Calculated properties

Within GGA-PBEsol, Zn2SnGeO6 [R3] is found to have an enthalpy of formation of -1.60 eV atom⁻¹.
Within rVV10, an atomically thin sheet of monoclinic ordered WS₁.₅Te₀.₅ [P2/m] (1 layer thick) is found to have an enthalpy of formation of -0.55 eV atom⁻¹.
BaAgAsTe3 [P21/m] was studied in rev-vdW-DF2 (remark: doubtful: it includes the strain energy of another functional's geometry), where its enthalpy of formation equals -0.59 eV atom⁻¹.
monoclinic HgAg₂GeSe₃Te [Cm] was studied in r2SCAN+SOC (remark: doubtful: it includes the strain energy of another functional's geometry), where its enthalpy of formation equals -0.22 eV atom⁻¹.
orthorhombic MoY₃C₃ [Cmcm] was studied in GGA-PBEsol, where its enthalpy of formation equals -0.37 eV atom⁻¹.
ZrNi5B2 [Immm] was studied in r2SCAN+rVV10 (remark: doubtful: it includes the strain energy of another functional's geometry), where its enthalpy of formation equals -0.47 eV atom⁻¹.
Within GGA-PBEsol, tetragonal Al₄CuNi₅ [P4/mmm] is found to have an enthalpy of formation of -0.55 eV atom⁻¹.
Within HSE06, Au2Zn3 [P-3m1] (remark: doubtful: it includes the strain energy of another functional's geometry) is found to have an enthalpy of formation of -0.21 eV atom⁻¹.
Within vdW-DF-cx, tetragonal Ru₂ScGe₂ [I4/mmm] is found to have an enthalpy of formation of -0.47 eV atom⁻¹.
rhombohedral InAg₃Au [R3m] was studied in vdW-DF2 (remark: doubtful: it includes the strain energy of another functional's geometry), where its enthalpy of formation equals 0.16 eV atom⁻¹.
Within GGA-PBEsol, hexagonal Cu₄Hf₃Si₂ [P6̄2m] is found to have an enthalpy of formation of -0.54 eV atom⁻¹.
tetragonal PtTl₂Cl₄Br₂ [I4/mmm] was studied in GGA-PBEsol, where its enthalpy of formation equals -0.79 eV atom⁻¹.
tetragonal MgCa₂Sr₂ [I4/mmm] was studied in PET-OMAD-S (machine-learned potential), where its enthalpy of formation equals -0.01 eV atom⁻¹.
orthorhombic PdNaKAs₂ [Cmcm] was studied in rev-vdW-DF2 (remark: doubtful: it includes the strain energy of another functional's geometry), where its enthalpy of formation equals -0.48 eV atom⁻¹.
orthorhombic Ag₆Au₂Sb [Immm] was studied in r²SCAN, where its enthalpy of formation equals 0.01 eV atom⁻¹.
Within TPSS, cubic PdScLiGe [F4̄3m] (remark: doubtful: it includes the strain energy of another functional's geometry) is found to have an enthalpy of formation of -0.75 eV atom⁻¹.